Q: What does optB86b-vdW on r2SCAN geometries give for Ga_i diffusion in HfN (space group Fm-3m) (remark: not checked against measurements)?
A: The energy of the true interstitial above the lowest form, where it takes a host atom's site is 3.00 eV.